First-principles data

Crystal	Case	Theory	Remark	Result
reaction of [Cu(H2O)4]⁺ with C6H12NO4⁻ in water yielding dissolved [Cu(C6H12NO4)(H2O)] plus 3 H2O	ligand, in any protonation state: bicinate	PBE0-D3(BJ)/SMD//B3LYP-D4 with no outer waters	the same calculation in ωB97M-V/SMD missed its lab check; the method's mean absolute error on like measurements is 8.8 log units	log10 of the association constant at 25 °C 10.9
the aqueous equilibrium [In(H2O)6]³⁺ + C2O4²⁻ ⇌ [In(C2O4)(H2O)4]⁺ + 2 H2O	ligand, in any protonation state: oxalate	LC-ωPBE-D3(BJ)/SMD//B3LYP-D4 with no outer waters	the same calculation in ωB97M-V/SMD missed its lab check; the method's mean absolute error on like measurements is 8.8 log units	log10 of the association constant at 25 °C 20.7
anation of [Al(H2O)6]³⁺ by H2PO2⁻ in aqueous medium to yield [Al(H2PO2)(H2O)5]²⁺ and H2O	ligand, in any protonation state: hypophosphite	LC-ωPBE-D3(BJ)/SMD//B3LYP-D4 with no outer waters	the same calculation in ωB97M-V/SMD missed its lab check; the method's mean absolute error on like measurements is 8.8 log units	log10 of the association constant at 25 °C 14.0
conversion of aqueous [Pd(H2O)4]²⁺ to [Pd(C3H4N2)(OH)(H2O)2]⁺ by uptake of C3H3N2⁻ and loss of H2O	ligand, in any protonation state: pyrazole	r2SCAN-D4/SMD//B3LYP-D4 with 12 explicit outer waters	the same calculation in ωB97M-V/SMD missed its lab check; the method's mean absolute error on like measurements is 1.9 log units; a structure keeps a stray imaginary mode	log10 of the association constant at 25 °C 20.4
complex formation in water (C3H6NO3⁻ + [Ru(H2O)6]³⁺ ⇌ [Ru(C3H6NO3)(H2O)4]²⁺ + 2 H2O)	ligand, in any protonation state: L-serinate	LC-ωPBE-D3(BJ)/SMD//B3LYP-D4 with no outer waters	the same calculation in ωB97M-V/SMD missed its lab check; the method's mean absolute error on like measurements is 8.8 log units	log10 of the association constant at 25 °C 31.5
reaction of [Sn(H2O)5]²⁺ with C5H7O2⁻ in water to give [Sn(C5H7O2)(H2O)2]⁺ and 3 H2O	ligand, in any protonation state: acetylacetonate	ωB97M-V/C-PCM//B3LYP-D4 with no outer waters	the same calculation in ωB97M-V/SMD missed its lab check	log10 of the association constant at 25 °C 26.9
reaction of [Cu(H2O)6]²⁺ with C5H7O2⁻ in water to give [Cu(C5H7O2)(H2O)4]⁺ and 2 H2O	ligand, in any protonation state: acetylacetonate	r2SCAN-D4/SMD//B3LYP-D4 with 12 explicit outer waters	the same calculation in ωB97M-V/SMD missed its lab check; the method's mean absolute error on like measurements is 1.9 log units	log10 of the association constant at 25 °C 13.4
equilibrium [SnF4(H2O)2](aq) + F⁻(aq) ⇌ [SnF5(H2O)]⁻(aq) + H2O	-	ωB97M-V/SMD//B3LYP-D4 with 12 explicit outer waters plus a DLPNO-CCSD(T) correction found without them	the same calculation in ωB97M-V/SMD missed its lab check; the method's mean absolute error on like measurements is 2.3 log units	log10 of the association constant at 25 °C 6.2
aqueous equilibrium [LaCl(H2O)7]²⁺ + Cl⁻ ⇌ [LaCl2(H2O)7]⁺	-	ωB97M-V/SMD//B3LYP-D4 with 12 explicit outer waters	this method missed its lab check; the method's mean absolute error on like measurements is 1.8 log units; a species may have a lower form; a species often fell apart among outer waters	log10 of the association constant at 25 °C -4.0; standard Gibbs free energy change for the reaction at 25 °C 22.7 kJ mol⁻¹
equilibrium [AlF3(H2O)3](aq) + F⁻(aq) ⇌ [AlF4(H2O)2]⁻(aq) + H2O	-	ωB97M-V/SMD//B3LYP-D4 with 12 explicit outer waters	this method missed its lab check; the method's mean absolute error on like measurements is 1.8 log units	log10 of the association constant at 25 °C 3.3; standard Gibbs free energy change for the reaction at 25 °C -18.7 kJ mol⁻¹
reaction of [Ni(H2O)6]²⁺ with C7H3NO4²⁻ in water to give [Ni(C7H3NO4)(H2O)3] and 3 H2O	ligand, in any protonation state: dipicolinate	r2SCAN-D4/SMD//B3LYP-D4 with no outer waters	the same calculation in ωB97M-V/SMD missed its lab check; the method's mean absolute error on like measurements is 8.8 log units	log10 of the association constant at 25 °C 21.2
[FeCl3(H2O)3](aq) + Cl⁻(aq) ⇌ [FeCl4]⁻(aq) + 3 H2O	-	r2SCAN-D4/SMD//B3LYP-D4 with 12 explicit outer waters	the same calculation in ωB97M-V/SMD missed its lab check; the method's mean absolute error on like measurements is 1.9 log units	log10 of the association constant at 25 °C -4.8
the aqueous equilibrium [Co(CH2N5)(H2O)5]⁺ + CH2N5⁻ ⇌ [Co(CH2N5)2(H2O)4] + H2O	ligand, in any protonation state: 5-aminotetrazolate	PBE0-D3(BJ)/SMD//B3LYP-D4 with no outer waters	the same calculation in ωB97M-V/SMD missed its lab check; the method's mean absolute error on like measurements is 8.8 log units	log10 of the association constant at 25 °C 5.5
reaction of [Pb(H2O)6]²⁺ with C2H3O2⁻ in water to give [Pb(C2H3O2)(H2O)3]⁺ and 3 H2O	ligand, in any protonation state: acetate	r2SCAN-D4/SMD//B3LYP-D4 with no outer waters	the same calculation in ωB97M-V/SMD missed its lab check; the method's mean absolute error on like measurements is 8.8 log units	log10 of the association constant at 25 °C 9.8
anation of [Al(H2O)6]³⁺ by C2F3O2⁻ in aqueous medium to yield [Al(C2F3O2)(H2O)5]²⁺ and H2O	ligand, in any protonation state: trifluoroacetate	ωB97M-V/C-PCM//B3LYP-D4 with no outer waters	the same calculation in ωB97M-V/SMD missed its lab check	log10 of the association constant at 25 °C 12.1
conversion of aqueous [Co(H2O)6]²⁺ to [Co(C2H2N3)(H2O)5]⁺ by uptake of C2H2N3⁻ and loss of H2O	ligand, in any protonation state: 1,2,3-triazole	PBE0-D3(BJ)/SMD//B3LYP-D4 with 12 explicit outer waters	the same calculation in ωB97M-V/SMD missed its lab check; the method's mean absolute error on like measurements is 2.2 log units	log10 of the association constant at 25 °C 6.9
ligand exchange reaction [Zn(H2O)6]²⁺ + C2H3N3 → [Zn(C2H3N3)(H2O)5]²⁺ + H2O in water	ligand, in any protonation state: 1,2,4-triazole	PBE0-D3(BJ)/SMD//B3LYP-D4 with 12 explicit outer waters	the same calculation in ωB97M-V/SMD missed its lab check; the method's mean absolute error on like measurements is 2.2 log units	log10 of the association constant at 25 °C 3.3
equilibrium [PbF2(H2O)](aq) + F⁻(aq) ⇌ [PbF3]⁻(aq) + H2O	-	PBE0-D3(BJ)/SMD//B3LYP-D4 with no outer waters	the same calculation in ωB97M-V/SMD missed its lab check; the method's mean absolute error on like measurements is 8.8 log units	log10 of the association constant at 25 °C 11.8
reaction of [Zn(H2O)6]²⁺ with C3H3N2⁻ in water to give [Zn(C3H4N2)(OH)(H2O)3]⁺ and 2 H2O	ligand, in any protonation state: imidazole	DLPNO-CCSD(T)/CBS//B3LYP-D4 plus ωB97M-V/SMD solvation with no outer waters	the same calculation in ωB97M-V/SMD missed its lab check; the method's mean absolute error on like measurements is 9.5 log units	log10 of the association constant at 25 °C 14.9
aqueous-phase ligand exchange equilibrium [Ce(H2O)8]³⁺ + NH2OH ⇄ [Ce(NH2OH)(H2O)7]³⁺ + H2O	ligand, in any protonation state: hydroxylamine	ωB97M-V/SMD//B3LYP-D4 with 12 explicit outer waters	this method missed its lab check; the method's mean absolute error on like measurements is 1.8 log units	log10 of the association constant at 25 °C 1.8; standard Gibbs free energy change for the reaction at 25 °C -10.4 kJ mol⁻¹
the aqueous equilibrium [Au(NH3)(H2O)3]³⁺ + NH3 ⇌ [Au(NH3)2(H2O)2]³⁺ + H2O	-	r2SCAN-D4/SMD//B3LYP-D4 with 12 explicit outer waters	the same calculation in ωB97M-V/SMD missed its lab check; the method's mean absolute error on like measurements is 1.9 log units; a structure keeps a stray imaginary mode	log10 of the association constant at 25 °C 10.1
the aqueous equilibrium [Ba(H2O)9]²⁺ + C2H3O2⁻ ⇌ [Ba(C2H3O2)(H2O)7]⁺ + 2 H2O	ligand, in any protonation state: acetate	ωB97M-V/C-PCM//B3LYP-D4 with no outer waters	the same calculation in ωB97M-V/SMD missed its lab check	log10 of the association constant at 25 °C 6.2
[FeF4(H2O)2]⁻ + F⁻ = [FeF5(H2O)]²⁻ + H2O (aqueous)	-	r2SCAN-D4/SMD//B3LYP-D4 with 12 explicit outer waters	the same calculation in ωB97M-V/SMD missed its lab check; the method's mean absolute error on like measurements is 1.9 log units	log10 of the association constant at 25 °C -0.9
reaction [In(H2O)6]³⁺ + Br⁻ ⇌ [InBr(H2O)5]²⁺ + H2O in aqueous solution	-	LC-ωPBE-D3(BJ)/SMD//B3LYP-D4 with no outer waters	the same calculation in ωB97M-V/SMD missed its lab check; the method's mean absolute error on like measurements is 8.8 log units	log10 of the association constant at 25 °C 11.8
anation of [Mo(H2O)6]³⁺ by NO3⁻ in aqueous medium to yield [Mo(NO3)(H2O)5]²⁺ and H2O	ligand, in any protonation state: nitrate	r2SCAN-D4/SMD//B3LYP-D4 with no outer waters	the same calculation in ωB97M-V/SMD missed its lab check; the method's mean absolute error on like measurements is 8.8 log units	log10 of the association constant at 25 °C 5.4
solution-phase equilibrium C2H8N2 + [Zn(H2O)6]²⁺ ⇌ [Zn(C2H8N2)(H2O)4]²⁺ + 2 H2O (solvent: water)	ligand, in any protonation state: ethylenediamine	LC-ωPBE-D3(BJ)/SMD//B3LYP-D4 with no outer waters	the same calculation in ωB97M-V/SMD missed its lab check; the method's mean absolute error on like measurements is 8.8 log units	log10 of the association constant at 25 °C 13.6
[Fe(H2O)6]³⁺(aq) + C4H4O4²⁻(aq) ⇌ [Fe(C4H5O4)(OH)(H2O)4]⁺(aq) + H2O	ligand, in any protonation state: succinate	ωB97M-V/C-PCM//B3LYP-D4 with no outer waters	the same calculation in ωB97M-V/SMD missed its lab check	log10 of the association constant at 25 °C 44.0
conversion of aqueous [Fe(H2O)6]²⁺ to [Fe(C3H4N2)(OH)(H2O)4]⁺ by uptake of C3H3N2⁻ and loss of H2O	ligand, in any protonation state: pyrazole	PBE0-D3(BJ)/SMD//B3LYP-D4 with 12 explicit outer waters	the same calculation in ωB97M-V/SMD missed its lab check; the method's mean absolute error on like measurements is 2.2 log units	log10 of the association constant at 25 °C 9.9
anation of [Ce(H2O)8]³⁺ by C2H3O2⁻ in aqueous medium to yield [Ce(C2H3O2)(H2O)7]²⁺ and H2O	ligand, in any protonation state: acetate	PBE0-D3(BJ)/SMD//B3LYP-D4 with 12 explicit outer waters	the same calculation in ωB97M-V/SMD missed its lab check; the method's mean absolute error on like measurements is 2.2 log units	log10 of the association constant at 25 °C 1.6
aqueous-phase ligand exchange equilibrium [Ru(H2O)6]³⁺ + CH5N ⇄ [Ru(CH5N)(H2O)5]³⁺ + H2O	ligand, in any protonation state: methylamine	r2SCAN-D4/SMD//B3LYP-D4 with 12 explicit outer waters	the same calculation in ωB97M-V/SMD missed its lab check; the method's mean absolute error on like measurements is 1.9 log units	log10 of the association constant at 25 °C 11.3
aqueous equilibrium [Sr(H2O)9]²⁺ + C2H4O7P2⁴⁻ ⇌ [Sr(C2H4O7P2)(H2O)5]²⁻ + 4 H2O	ligand, in any protonation state: 1-hydroxyethane-1,1-diphosphonate	LC-ωPBE-D3(BJ)/SMD//B3LYP-D4 with no outer waters	the same calculation in ωB97M-V/SMD missed its lab check; the method's mean absolute error on like measurements is 8.8 log units	log10 of the association constant at 25 °C 20.8
reaction of [Co(H2O)6]²⁺ with C2H6O7P2²⁻ in water to give [Co(C2H6O7P2)(H2O)4] and 2 H2O	ligand, in any protonation state: 1-hydroxyethane-1,1-diphosphonate	r2SCAN-D4/SMD//B3LYP-D4 with 12 explicit outer waters	the same calculation in ωB97M-V/SMD missed its lab check; the method's mean absolute error on like measurements is 1.9 log units	log10 of the association constant at 25 °C 8.7